| Crystal | Case | Method | Remark | Mean Z*aa(F) [e] | Site-averaged b-axis Born effective charge of fluorine [e] | ⟨Z*cc⟩ of F [e] |
|---|---|---|---|---|---|---|
| perovskite CaTiO3:Ga,F (1 Ga_Ti + 1 F_O per 8 f.u.) | most stable configuration found, fully relaxed, P1 symmetry, pseudocubic a ≤ b ≤ c | PBEsol on r2SCAN+rVV10 geometries | not checked against measurements | -1.38 | -1.40 | -2.25 |